r²SCAN+rVV10 predicts that the band of the Mo-N stretch of N bonded to two C and Mo (mixed with the rock of CH3 bonded to C; skeletal bend at Mo bonded to three N and O; one mode per cell) at the reacting site after the step O-H* + Mo(NtBu)2(NMe2)2 → O-Mo(NtBu)2(NMe2)* + HNMe2 on SiO2(101) (α-cristobalite, 4.9 single silanols/nm²) (1.6 nm² per periodic cell) (remark: the product may have lower forms) has an average length of the bonds undergoing the stretching vibration of 1.937 Å, a Cartesian IFC between the bonded atoms in the bond direction of 20.5 eV/Å² and a portion of the band attributable to the stated motion of 20 %.

PBEsol predicts that the band of the symmetric C-H stretch of CH3 bonded to Si (3 modes per cell) at the reacting site after the step O-H* + SiMe3(NMe2) → O-SiMe3* + HNMe2 on OH/H-terminated Si(100)-(2×1) (one of each per dimer, all OH on the same side of the dimer row) (1.2 nm² per periodic cell) (remark: the product may have lower forms) has an average length of the bonds undergoing the stretching vibration of 1.104 Å.

rev-vdW-DF2 gives the band of the antisymmetric Si-N stretch of NH bonded to two Si (mixed with the bend of NH bonded to two Si; one mode per cell) at the reacting site after the step N-H* + MoF6 → N-MoF5* + HF on β-Si3N4(0001) covered with NH2 (6.0 nm⁻²) and NH (6.0 nm⁻²) (1.5 nm² per periodic cell) (remark: the product may have lower forms) an average length of the bonds undergoing the stretching vibration of 1.717 Å.